Computed values

ωB97M-V/SMD//B3LYP-D4 with no outer waters gives the aqueous conversion of [Zr(HPO4)(OH)(H2O)4]⁺ (pentagonal bipyramidal, singlet, ligand bound by 2 phosphoryl O, protonated at phosphoryl O) to [Zr(H2PO4)(OH)2(H2O)3]⁺ (octahedral, singlet, ligand bound by 1 phosphoryl O, protonated at phosphoryl O ×2) (balanced by liquid water; ligand, in any protonation state: phosphate) (remark: not checked against measurements) a standard Gibbs energy change at 25 °C of 13.2 kJ/mol.
ωB97M-V/SMD//B3LYP-D4 with no outer waters gives the aqueous conversion of [Ce(C2H5O7P2)(OH)(H2O)4] (dodecahedral, singlet, ligand bound by 3 phosphoryl O, protonated at alcohol O and phosphoryl O) to [Ce(C2H5O7P2)(OH)(H2O)3] (pentagonal bipyramidal, singlet, ligand bound by 3 phosphoryl O, protonated at alcohol O and phosphoryl O) (balanced by liquid water; ligand, in any protonation state: 1-hydroxyethane-1,1-diphosphonate) (remark: not checked against measurements) a standard Gibbs energy change at 25 °C of -1.9 kJ/mol.
LC-ωPBE-D3(BJ)/SMD//B3LYP-D4 with no outer waters gives the aqueous conversion of [Ti(C2H3O2)(H2O)5]²⁺ (pentagonal bipyramidal, doublet, ligand bound by 2 carboxyl O) to [Ti(C2H3O2)(H2O)6]²⁺ (square antiprismatic, doublet, ligand bound by 2 carboxyl O) (balanced by liquid water; ligand, in any protonation state: acetate) (remark: not checked against measurements) a standard Gibbs energy change at 25 °C of 31.5 kJ/mol.
ωB97M-V/SMD//B3LYP-D4 with no outer waters predicts that the aqueous conversion of [Bi(NH2OH)2(H2O)6]³⁺ (distorted dodecahedral, singlet, ligand bound by 2 O on N, protonated at amine N ×2) to [Bi(NH2OH)2(H2O)5]³⁺ (capped trigonal prismatic, singlet, ligand bound by 2 O on N, protonated at amine N ×2) (balanced by liquid water; ligand, in any protonation state: hydroxylamine) (remark: not checked against measurements) has a standard Gibbs energy change at 25 °C of -5.8 kJ/mol.